DFT-r2SCAN predicts that a Zn atom (bonded to 4 O at 1.92 to 2.22 Å) in amorphous InZnO_x (In/Zn = 5/1) (sample 5, generated by quenching, no defect introduced) (remark: such values missed their lab check; a learned potential made the glass) has a C_Q(⁶⁷Zn) of 27.6 MHz and an EFG asymmetry parameter η of 0.51.